Task: estimate the r2SCAN result for N on an interstitial site at the 90° Lomer dislocation in cubic Si (Fd$\bar{3}$m) (Burgers vector 1/2⟨110⟩, line along ⟨110⟩, glide plane (001), core structure: 5/7 ring, one defect per 15.4 Å of line) (remark: this method missed its lab check; the crystal between the cell's cores is strongly sheared).
Answer: dislocation binding energy for a Fermi level 0.21 eV above the valence band maximum, positive if attractive 1.77 eV and dislocation binding energy for a Fermi level 0.54 eV above the valence band maximum, positive if attractive 2.03 eV